Simulation summary

* low-cristobalite SiO2(101) carrying 4.9 single (Q³) SiOH groups per 100 Å², reaction O-SiHCl2* + H2O2 → O-SiHCl(OOH)* + HCl (co-reactant's ligand exchange; following O-H* + SiHCl3 → O-SiHCl2* + HCl; the grafted Si is bonded to one O of the surface), simulation box cross-sectional area: 1.63 nm2: HSE06-D3(BJ)//r2SCAN+rVV10 (remark: r2SCAN+rVV10 missed its lab check on barriers; a higher saddle may lie on the way) E_a (from the adsorbed state) 0.64 eV, energy of the activated complex with the isolated reactants taken as zero 0.03 eV, activation barrier for the reverse reaction, starting from the adsorbed products 0.47 eV
* H/Ge(110) at a coverage of one H on every top-layer Ge atom, etch step (*Ge)(*GeH)2Ge• + C2F6(g) → (*Ge)(*GeH)2GeF + CF3(CF2)(g) (the dangling bond taking F from C2F6), simulation box with 1.36 nm² in-plane area: HSE06-D3(BJ)//r2SCAN+rVV10 with a ωB97M-V cluster correction (remark: r2SCAN+rVV10 missed its lab check on barriers; semilocal DFT tends to lower or remove radicals' barriers) energy barrier from the adsorbed reactants to the transition state 1.73 eV, transition-state energy minus the sum of the isolated reactant energies 1.56 eV, E_a,rev (from adsorbed products) 1.22 eV, max(E_later − E_earlier) over all pairs of states on the reaction pathway, desorption included 1.73 eV